Simulation summary

* amorphous In-Ga-Zn oxide (In:Ga:Zn = 1:1:4), O atom (of a hydroxyl; neighbours Ga at 1.99 Å (which has 5 O), Zn at 2.01 Å (4 O), Zn at 2.18 Å (5 O); H at 0.979 Å; 0.98 Å from the defect) at interstitial H (charge +1; as a hydroxyl; nearest metals Zn at 2.4 Å, Ga at 2.5 Å, Zn at 2.7 Å, Zn at 2.7 Å and Zn at 2.7 Å): r²SCAN ΔSCF (remark: a learned potential made the glass; includes a lasting rearrangement of the glass; without the cell's charged background, about 0.2 eV higher per unit of positive charge) core-electron binding energy shift ΔCEBE of O 1s from the O mean in the defect-free film 1.49 eV
* (1̄11)-oriented monoclinic ZrO₂ after surface hydroxylation (4.5 × 10¹⁴ OH/cm² in bridging sites), O atom (in C2F3O2; bonded to C, and to Zr of the surface; one of 2 alike) of the adsorbed product of the step OH* + CF3COOH → O2CCF3* + H2O, adsorbate coverage of 0.75 per nm²: HSE06 ΔSCF on r²SCAN+rVV10 geometries (remark: not checked against measurements; the product may have lower forms) O 1s core-level shift with respect to C-bound O in gaseous CF₃COOH -2.37 eV
* a-InGaZnO₄ (cooling rate 3 K/ps), O atom (neighbours Ga at 1.83 Å (which has 5 O), In at 2.11 Å (5 O), In at 2.20 Å (6 O)), quenched, defect-free, sample ID 1: HSE06 ΔSCF on r²SCAN geometries (remark: not checked against measurements; a learned potential made the glass) core-electron binding energy shift ΔCEBE of O 1s from the O mean in the defect-free film -0.84 eV
* SiO2 on Si(001) under 1.5% biaxial tension, O atom (bonded to 1 Si at 1.53 Å; 0.0 Å from the defect's centre; 5.5 Å into the amorphous SiO2 from the interface) at an O dangling bond (backed by one Si) (charge -1; 5.5 Å into the amorphous SiO2 from the interface) in a stack: r²SCAN ΔSCF on HSE06 geometries (remark: atoms' shifts narrowly missed their lab check; one small model of the interface) O 1s CLS vs. the same atom with the defect absent -5.09 eV
* a-HfO₂ on a-InGaZn₄O₇, O atom (bonded to 1 Zn at 1.95 Å and 2 Hf at 2.05 to 2.16 Å; 4.1 Å from the defect's centre; at the interface) at an O vacancy with added 2 H (charge +4; 1.2 Å into the amorphous InGaZn4O7 from the interface) in a stack: r²SCAN ΔSCF on HSE06 geometries (remark: atoms' shifts narrowly missed their lab check; one small model of the interface; includes a wider rearrangement of the stack; the passivant doesn't stay bonded at the defect) EB − ⟨EB⟩ for O 1s (average taken inside the amorphous InGaZn₄O₇ without the defect) -0.17 eV
* 4H-SiC substrate with its polar faces covered by nitrided SiO₂, O atom (bonded to 2 Si at 1.58 to 1.71 Å with an angle of 131°; 2.6 Å from the defect's centre; 0.9 Å into the amorphous SiO2 from the interface at the Si face (0001) of 4H-SiC) at an O vacancy (charge +2; 0.9 Å into the amorphous SiO2 from the interface at the Si face (0001) of 4H-SiC) in a stack: r²SCAN ΔSCF on HSE06 geometries (remark: atoms' shifts narrowly missed their lab check; one small model of the interface) EB − ⟨EB⟩ for O 1s (average taken inside the amorphous SiO₂ without the defect) 1.47 eV
* cation-terminated In₀.₅Ga₀.₅As(001) capped with Al₂O₃, O atom (bonded to 2 Al at 1.73 to 1.82 Å with an angle of 134°; 2.7 Å into the amorphous Al2O3 from the interface) in a stack: r²SCAN ΔSCF on HSE06 geometries (remark: atoms' shifts narrowly missed their lab check; one small model of the interface; the alloy is an ordered stand-in) O 1s XPS peak shift towards higher binding energy from the average position inside the amorphous Al₂O₃ -1.38 eV
* a-In-Zn-O (cation ratio In:Zn = 5:1), O atom (of a hydroxyl; neighbours In at 2.17 Å (which has 6 O), In at 2.17 Å (5 O), In at 2.18 Å (5 O); H at 1.048 Å; 1.05 Å from the defect) at interstitial H (charge -1; as a hydroxyl; nearest metals In at 2.7 Å, In at 2.8 Å, In at 2.8 Å, In at 2.8 Å and In at 2.9 Å): LAK ΔSCF on r²SCAN geometries (remark: a learned potential made the glass; metals trap two of the electrons, and in HSE06 such forms are almost never as stable as charge +1; includes a lasting rearrangement of the glass; without the cell's charged background, about 0.2 eV higher per unit of positive charge) core-electron binding energy shift ΔCEBE of O 1s from the O mean in the defect-free film 0.85 eV
* monoclinic HfO2(010) between TiN(001) electrodes with 3.7 more O per nm², O atom (bonded to 1 Ti at 1.70 Å and 1 Mg at 1.96 Å with an angle of 127°; bonded to the added Mg; 2.0 Å into the monoclinic HfO2(010) from the electrode's outer plane) at Mg on Hf's site (3.2 Å into the monoclinic HfO2(010) from the electrode's outer plane) in a stack: PBEsol ΔSCF on r²SCAN geometries (remark: atoms' shifts narrowly missed their lab check; one small model of the interface) O 1s CLS vs. the same atom with the defect absent -0.51 eV, initial-state contribution to the O 1s core-level shift relative to the same atom without the defect -0.47 eV, final-state (screening) contribution to the O 1s binding energy shift relative to the same atom in the defect-free structure -0.04 eV
* a-Ga-Zn-O (cation ratio Ga:Zn = 2:1), O atom (neighbours Ga at 1.84 Å (which has 4 O), Ga at 1.84 Å (4 O), Zn at 2.05 Å (4 O); 2.13 Å from the defect) at an O vacancy (charge +2; the missing O was bonded to 1 Ga and 2 Zn; nearest metals Ga at 1.9 Å, Zn at 2.9 Å, Ga at 2.9 Å, Zn at 3.0 Å and Zn at 3.1 Å): r²SCAN ΔSCF (remark: not checked against measurements; a learned potential made the glass; without the cell's charged background, about 0.2 eV higher per unit of positive charge) core-electron binding energy shift ΔCEBE of O 1s from the O mean in the defect-free film 0.26 eV
* quartz (SiO₂) (P3₂21), sulfur-for-oxygen substitution (S_O), charge +2, atom: O with 1 S at 1.78 Å and 2 Si at 1.80 to 1.86 Å, 1.8 Å from the defect: r²SCAN ΔSCF (remark: such values missed their lab check; metastable, as the same atoms form a lower defect; less sure, as charge may have moved towards the hole) binding-energy shift of the O 1s photoemission peak from its position in the defect-free material 3.99 eV, screening contribution to the O 1s binding-energy shift with respect to the pristine crystal -1.28 eV
* pristine Ru(0001), O atom (bonded to Ru, and to 3 Ru of the surface) of intact adsorbed RuO4, adsorbate coverage of 0.99 per nm²: RPBE ΔSCF on r²SCAN+rVV10 geometries (remark: not checked against measurements; partly dissociated, with a bond stretched by over 18%; at best metastable, as a reacted form is lower) BE(O 1s) + Φ(adsorbate-free surface) − BE(O 1s, O bonded to Ru in RuO₄ gas) -3.79 eV
* amorphous Ga₂O₃, O atom (neighbours Ga at 1.83 Å (which has 4 O), Ga at 1.86 Å (4 O), Ga at 1.96 Å (6 O); 3.93 Å from the defect) at an O vacancy holding one H (charge -1; as H on metal; the missing O was bonded to 4 Ga; nearest metals Ga at 1.2 Å, Ga at 1.5 Å, Ga at 3.2 Å, Ga at 3.4 Å and Ga at 3.4 Å): r²SCAN ΔSCF (remark: not checked against measurements; a learned potential made the glass; metals trap two of the electrons, and in HSE06 such forms are almost never as stable as charge +1; without the cell's charged background, about 0.2 eV higher per unit of positive charge) core-electron binding energy shift ΔCEBE of O 1s from the O mean in the defect-free film -0.55 eV
* amorphous In-Ga oxide (In:Ga = 1:5), O atom (neighbours Ga at 1.83 Å (which has 4 O), Ga at 1.85 Å (4 O), Ga at 1.98 Å (5 O)), defect-free, quenched sample 1: LAK ΔSCF on r²SCAN geometries (remark: not checked against measurements; a learned potential made the glass) core-electron binding energy shift ΔCEBE of O 1s from the O mean in the defect-free film 0.77 eV
* amorphous In-Ga-Zn oxide (In:Ga:Zn = 4:2:3), random atom, defect-free: LAK ΔSCF on r²SCAN geometries (remark: not checked against measurements; a learned potential made the glass) O 1s XPS binding energy shift from the oxygen average of the defect-free film, mean of the 4 sites coordinated to 2 In and 1 Zn -0.17 eV, O 1s XPS binding energy shift from the oxygen average of the defect-free film, mean of the 3 sites coordinated to 2 In and 2 Zn -0.41 eV, O 1s XPS binding energy shift from the oxygen average of the defect-free film, mean of the 5 sites coordinated to 3 In and 1 Zn -0.17 eV, O 1s XPS binding energy shift from the oxygen average of the defect-free film, mean of the 7 sites coordinated to 1 In and 2 Ga 0.10 eV, average O 1s binding energy shift of the 9 O atoms coordinated by 1 In, 1 Ga and 1 Zn, with respect to the O average in the defect-free film 0.00 eV, mean Zn 2p core-level binding-energy shift over 12 sites (relative to the Zn mean in the defect-free film) 0.13 eV
* bixbyite In2O3 (Ia-3), Hg on In's site, charge -1, on the In site with 6 O at 2.13 to 2.23 Å, atom: O with 3 In at 2.09 to 2.17 Å and 1 Hg at 2.41 Å, 2.4 Å from the defect: PBEsol ΔSCF on r²SCAN geometries (remark: such values missed their lab check) binding-energy shift of the O 1s photoemission peak from its position in the defect-free material -0.66 eV
* Al₀.₂₅Ga₀.₇₅N(0001) with an overlayer of Al₂O₃, O atom (bonded to 3 Al at 1.80 to 1.89 Å; 2.6 Å from the defect's centre; 1.2 Å into the amorphous Al2O3 from the interface at the N face (000-1) of Al0.25Ga0.75N) at an O vacancy (charge +2; 2.9 Å into the amorphous Al2O3 from the interface at the N face (000-1) of Al0.25Ga0.75N) in a stack: r²SCAN ΔSCF on HSE06 geometries (remark: atoms' shifts narrowly missed their lab check; one small model of the interface; the glass has partly ordered; includes a wider rearrangement of the stack; atoms move off their sites) O 1s CLS vs. the same atom with the defect absent 0.89 eV
* amorphous InGaZnO_x (In/Ga/Zn molar ratio 2/1/1), O atom (neighbours Ga at 1.86 Å (which has 4 O), Ga at 1.92 Å (4 O), In at 2.12 Å (6 O), In at 2.62 Å (6 O); 2.42 Å from the defect) at interstitial H (charge -1; as H on metal; nearest metals Ga at 1.9 Å, In at 2.0 Å, Zn at 2.5 Å, In at 3.0 Å and In at 3.1 Å): r²SCAN ΔSCF (remark: not checked against measurements; a learned potential made the glass; usually not the lowest form at this charge; without the cell's charged background, about 0.2 eV higher per unit of positive charge) core-electron binding energy shift ΔCEBE of O 1s from the O mean in the defect-free film 0.39 eV
* a-In-Zn-O (cation ratio In:Zn = 1:3), O atom (neighbours Zn at 2.02 Å (which has 3 O), Zn at 2.10 Å (4 O), Zn at 2.11 Å (5 O), In at 2.17 Å (5 O); 2.53 Å from the defect) at an O vacancy holding two H (charge 0; as two H on metals; the missing O was bonded to 1 In and 3 Zn; nearest metals Zn at 2.1 Å, Zn at 2.1 Å, Zn at 2.3 Å, In at 2.3 Å and Zn at 3.2 Å): HSE06 ΔSCF on r²SCAN geometries (remark: not checked against measurements; a learned potential made the glass) core-electron binding energy shift ΔCEBE of O 1s from the O mean in the defect-free film -0.42 eV
* clean (100) surface of silicon with p(2×2) ordering of buckled dimers, O atom (bonded to C) of intact adsorbed CO, adsorbate coverage of 0.85 per nm²: r²SCAN ΔSCF on r²SCAN+rVV10 geometries (remark: not checked against measurements; less sure, as electrons probably drifted into a level that the hole pulls down) O 1s core-level shift with respect to C-bound O in gaseous CO -4.09 eV, final-state contribution to the O 1s core-level shift relative to O bonded to C in gas-phase CO -5.08 eV
* monoclinic HfO₂ (P2₁/c), interstitial nickel atom (Niᵢ), charge +2, atom: O with 1 Ni at 1.85 Å and 3 Hf at 2.14 to 2.20 Å, 1.9 Å from the defect: HSE06 ΔSCF on r²SCAN geometries (remark: such values missed their lab check) O 1s BE shift referenced to the same crystallographic site in the pristine host 1.23 eV, O 1s XPS chemical shift vs. the mean of all oxygen sites in the defect-free crystal 0.97 eV
* amorphous In-Ga oxide (In:Ga = 1:1), O atom (neighbours Ga at 1.87 Å (which has 5 O), Ga at 1.89 Å (5 O), In at 2.07 Å (5 O); 3.64 Å from the defect) at an O vacancy (charge +2; the missing O was bonded to 3 In; nearest metals In at 1.9 Å, In at 2.3 Å, In at 2.4 Å, In at 3.1 Å and Ga at 3.2 Å): LAK ΔSCF on r²SCAN geometries (remark: not checked against measurements; a learned potential made the glass; without the cell's charged background, about 0.2 eV higher per unit of positive charge) core-electron binding energy shift ΔCEBE of O 1s from the O mean in the defect-free film -0.43 eV
* orthorhombic Hf₀.₅Zr₀.₅O₂ capacitor with TiN(111) electrodes and an excess of 5.6 oxygen atoms per nm², O atom (bonded to 3 Ti at 2.08 to 2.16 Å, 1 Al at 2.11 Å and 1 Hf at 2.15 Å; bonded to the added Al; 1.2 Å outside the electrode's outer plane that the polarization points towards) at Al on N's site (in the electrode's outer plane that the polarization points towards) in a stack: LAK ΔSCF on r²SCAN geometries (remark: atoms' shifts narrowly missed their lab check; one small model of the interface; the oxide has a head-to-head domain wall; includes a wider rearrangement of the stack; atoms move off their sites) O 1s CLS vs. the same atom with the defect absent 0.43 eV
* HfO₂ on SiO₂/Si(001), O atom (bonded to 2 Si at 1.60 to 1.73 Å with an angle of 159°; 3.3 Å from the defect's centre; at the Si/SiO2 interface at the channel's upper face) at interstitial H (charge -1; 0.4 Å into the Si from the Si/SiO2 interface at the channel's upper face) in a stack: r²SCAN ΔSCF on HSE06 geometries (remark: atoms' shifts narrowly missed their lab check; one small model of the interface) O 1s CLS vs. the same atom with the defect absent -1.30 eV